Calculated properties

* H interstitial (H_i) near the interface, o-HfO₂(100) on a-SiO₂, on the a-SiO₂ side, 6.4 Å from interface 1, bonds: 1 O at charge +1, 1 Si at charge -1: DFT-HSE06 (remark: one site in one model; a metastable level; the H stays a proton, with its electrons on the stack's own atoms; this method missed its lab check) transition level above valence band of orthorhombic HfO2 (+1/0) 4.72 eV, transition level below conduction band of orthorhombic HfO2 (+1/0) 1.31 eV, transition level above valence band of amorphous SiO2 (+1/0) 5.18 eV, transition level below conduction band of amorphous SiO2 (+1/0) 2.29 eV